| formula | symmetry | system | theory | remark | work function φ [eV] |
|---|---|---|---|---|---|
| CaMgYZn(1 1 0) | No. 216 | 7.8 Å film | r²SCAN | - | 3.40 |
| CuSnZr(112̄0) | No. 187 | 8.8 Å film | LDA | - | 4.43 |
| RuSiZn₂ | - | (101̄0)-oriented film, about 10 Å thick (on the ordered crystal's own axes), with Rh for the outermost Ru | r²SCAN | - | 4.26 |
| In₄MgNi₂(101̄1) | No. 166 | 7.4 Å film | HSE06 | - | 4.00 |
| Sc3Ir2In3 | - | (10-10) film, about 13 Å thick (on the ordered crystal's own axes) | mBEEF | - | 3.58 |
| LaLiSn₂(1 0 0) | No. 63 | 11.3 Å film | HSE03 | - | 3.29 |
| Ti2WSi2 | - | (101) film, about 11 Å thick (on the ordered crystal's own axes), with Hf for the outermost Ti | PBEsol | - | 3.81 |
| LaNiGe3 | I4mm | (100) surface, 4.4 Å film | HISS | - | 4.37 |
| AlCuTi(112̄0) | No. 187 | 8.4 Å film | LDA | - | 4.63 |
| Au₂InZn₂(1 0 0) | No. 127 | 11.7 Å film | PBEsol | - | 4.61 |
| In₂Pd(0 1 0) | No. 70 | 4.9 Å film | HSE06 | - | 4.15 |
| IrRh₈(0 0 1) | No. 139 | 3.8 Å film | mTASK | - | 4.73 |
| C₃NbSi₂(0 1 0) | No. 44 | 9.7 Å film | HSE06 | - | 5.55 |
| I₂OTa | - | neutral I vacancy (site 1 of 2) in a sheet, 32-atom cell | LDA | doubtful | 3.93 |
| GeS₅Sc₆(0 1 0) | No. 12 | 16.5 Å film | r²SCAN+SOC | - | 2.87 |
| Hf3Cu | P4/mmm | (110) surface, 4.4 Å film | rVV10 | - | 4.12 |
| BiCu₃Se₄(1 1 0) | No. 31 | 10.4 Å film | LDA | - | 5.09 |
| CuLa₂Si(112̄0) | No. 160 | 6.3 Å film | r²SCAN | - | 2.96 |
| RhTa | - | (001)-oriented film, about 11 Å thick ({0001} on the underlying hexagonal axes), with Ir for the outermost Rh | PBEsol | - | 4.59 |
| AgGaPd₂ | - | (110)-oriented film, about 8 Å thick | BEEF-vdW | - | 4.76 |
| BPd₂(1 1 0) | No. 58 | 3.5 Å film | PBEsol | - | 4.63 |
| AgAlGa₃(101̄0) | No. 186 | 5.1 Å film | WC | - | 4.10 |
| In₃Ru(1 0 0) | No. 136 | 17.5 Å film | r²SCAN | - | 4.05 |
| GeMoSi(1 0 0) | No. 129 | 3.4 Å film | r²SCAN | - | 4.17 |
| MoTaW₂(1 1 0) | No. 216 | 4.5 Å film | HISS+SOC | - | 4.67 |
| CoIn₂ | - | (101)-oriented film, about 8 Å thick, with Fe for the outermost Co | r²SCAN | doubtful: the cells may be in different spin or electronic states, so their differences needn't come from the stated change | 4.29 |
| FeRh₄(1 0 1) | No. 139 | 7.9 Å film | HSE06 | not the ground state; doubtful | 4.24 |
| Sc4Cu2ZnAl | R-3m | (11-20) surface, 11.6 Å film | HSE06 | - | 3.83 |
| MgSc2N | P63/mmc | (10-10) surface, 13.9 Å film | HSE06 | - | 3.16 |
| OsSbTa(1 1 0) | No. 216 | 10.9 Å film | r²SCAN | - | 4.27 |
| Pd₃Pt₂Zn₂ | - | (100)-oriented film, about 13 Å thick (on the ordered crystal's own axes), with Ni for the outermost Pd | PBEsol | - | 4.79 |
| As₂Ni₄Yb(0 0 1) | No. 136 | 5.5 Å film | PBEsol | - | 4.13 |